Computed values

the gas-phase reaction Ta2Cl10 → 2 TaCl5 | CCSD(T)//PBE0-D3(BJ) (remark: not checked against measurements) | ΔH$_{diss}$(298 K) 67.8 kJ/mol